Calculated properties

Task: estimate the r²SCAN result for Hf on Si's site in CoSi2 (space group Fm-3m).
Answer: net Bader charge of hafnium 1.57 e, Hf site moment, m(Hf) 0 μB, relaxation volume 11.5 Å^3, shortest Hf-Co interatomic distance 2.41 Å and shortest Hf-Si interatomic distance 2.74 Å